According to AM05, Mg4TiIn [Amm2] (remark: doubtful: it includes the strain energy of another functional's geometry) has an alloy formation enthalpy from the Amm2 parent compounds Ti₅In and Mg₅In of 129 meV per atom.